Compound; Symmetry; Theory; Remark; Result
Hf-W compound HfW2; P63/mmc; SevenNet-0 (machine-learned potential); -; "isotropic shear modulus μ (Hill approximation) 51.55 GPa; VRH Young's modulus 143.6 GPa; elastic constant C11 295.9 GPa; elastic constant C12 188.2 GPa; elastic constant C13 186.2 GPa; elastic constant C33 305.6 GPa"
Pt-Cu compound Pt3Cu2; R-3m; DFT-LDA; doubtful: it includes the strain energy of another functional's geometry; formation enthalpy -0.03 eV atom⁻¹